Simulation summary

formula	case	theory	remark	result
α-cristobalite SiO2(101) with single silanols (one OH per surface Si) at 4.9 per nm²	reaction Sn-O-H* + Hf(NMe2)4 → Sn-O-Hf(NMe2)3* + HNMe2 (next cycle's ligand exchange; following O-H* + SnCl4 → O-SnCl3* + HCl and then O-SnCl3* + H2O → O-SnCl2(OH)* + HCl and then O-SnCl2(OH)* + H2O → O-SnCl(OH)2* + HCl and then O-SnCl(OH)2* + H2O → O-Sn(OH)3* + HCl; the grafted Sn is bonded to one O and one OH of the surface), 1.63 nm² cell	HSE06-D3(BJ)//r2SCAN+rVV10	r2SCAN+rVV10 missed its lab check on barriers; a lower path may exist; other bonds change too	Ea from the adsorbed state 0.32 eV; apparent barrier referenced to separated reactants -2.08 eV; barrier for the back reaction of the adsorbed products 0.95 eV; max(Ej − Ei) over all states i and later states j of the reaction path, including the desorbed state 1.51 eV
amorphous InGaZnO4 with a low mass density of 4.75 g cm⁻³	O atom (neighbours In at 2.04 Å (which has 4 O), In at 2.13 Å (5 O), In at 2.18 Å (6 O); 3.41 Å from the defect) at an O vacancy (charge +1; the missing O was bonded to 3 In; nearest metals In at 2.1 Å, In at 2.3 Å, In at 2.5 Å, Ga at 3.2 Å and Zn at 3.6 Å)	LAK on r2SCAN geometries	not checked against measurements; a learned potential made the glass; it may ionize in a larger cell; this form is never the stable one in HSE06	oxygen-17 isotropic hyperfine coupling (HFC) -53.5 MHz; smallest-magnitude principal component of the oxygen-17 hyperfine interaction -49.2 MHz; ¹⁷O hyperfine tensor eigenvalue of second-largest magnitude -49.4 MHz; oxygen-17 principal hyperfine parameter A of largest magnitude -62.0 MHz